DD-RSH-CAM predicts that Pd2TeSeO6 (Cm, No. 8) has a calculated energy gap of 3.66 eV.

DFT-r2SCAN gives the Se_P defect (7-fold site) in Sc2Ru12P7 (P-6, No. 174) (on 1 of 14 sublattice sites) a substitutional energy of 1.80 eV.

DFT-r2SCAN gives the HfPdCuSi2(100) surface (I-4m2, No. 119) (5.6-Å-thick slab) an E_surf of 2.00 J/m^2.

DFT-r2SCAN gives the Ru2Co3(100) surface (C2/m, No. 12) (3.6-Å-thick slab) an E_surf of 2.63 J/m^2.